Simulation summary

Ca2NiO6Sb (Fm-3m) | r²SCAN | mass density: 5.198 g cm⁻³ | mean nearest-neighbor separation: 2.064 Å | length of lattice vector a: 7.695 Å | mean Ca–neighbor distance (12 nearest neighbors): 2.721 Å